First-principles data

An oxygen self-interstitial in triclinic NaPr(SeO4)2 in P-1 was studied in hybrid DFT (HSE06) (remark: 4f levels left out), where its transition level ε(+/2+) measured from the VBM equals 0.47 eV, its transition level ε(+/2+) measured down from the CBM equals 5.31 eV, its transition level ε(0/+) measured from the VBM equals 2.32 eV, its transition level ε(0/+) measured down from the CBM equals 3.46 eV, its transition level ε(-/0) measured from the VBM equals 2.66 eV and its transition level ε(-/0) measured down from the CBM equals 3.12 eV.